First-principles data

LAK on r2SCAN geometries run on amorphous InGaZnO4, In atom (bonded to 5 O; 2.21 Å from the defect) at an O vacancy (charge +2; the missing O was bonded to 3 In; nearest metals In at 2.1 Å, In at 2.2 Å, In at 2.2 Å, Zn at 3.0 Å and In at 3.2 Å) (remark: such values missed their lab check, which had only other elements; a learned potential made the glass) finished: ¹¹⁵In nuclear quadrupole coupling constant (C_Q) = -233 MHz